| Compound | Symmetry | Functional | Remark | Formation energy [eV per atom] |
|---|---|---|---|---|
| orthorhombic Hf3BN2 | No. 71 | DFT (LDA) | doubtful: it includes the strain energy of another functional's geometry | -1.71 |
| CuSn4 | Ccce | DFT-PBEsol | - | -0.03 |
| rhombohedral Sn3TeSe8 | No. 166 | optB88-vdW | doubtful: it includes the strain energy of another functional's geometry | -0.24 |
| tetragonal ordered Ta0.5Nb0.5Ru2Co | No. 139 | DFT-r2SCAN | - | -0.12 |